[rev-vdW-DF2] B(ads) as an atomic adsorbate on Si-terminated NiSi2(111): minimum adsorbate–surface B–Ni distance = 2.06 Å, minimum adsorbate–surface B–Si distance = 2.07 Å
[rev-vdW-DF2] B2H6 on unpassivated, bare Ni(111), undissociated, 1.20 molecules/nm² (remark: at best metastable, as a reacted form is lower in r2SCAN+rVV10): shortest B-Ni bond length between adsorbate and surface = 2.08 Å
[rev-vdW-DF2] BN adsorbed on Ni-terminated δ-Ni2Si(100) (axes b < a < c): minimum adsorbate–surface B–Ni distance = 1.92 Å, minimum adsorbate–surface N–Si distance = 1.78 Å, minimum adsorbate–surface N–Ni distance = 1.96 Å, intramolecular B–N bond length of the adsorbed species = 1.36 Å
[rev-vdW-DF2] BH3 adsorbed on bare NiAl(110), coverage 1.08 per nm², intact: shortest B-Ni bond length between adsorbate and surface = 2.15 Å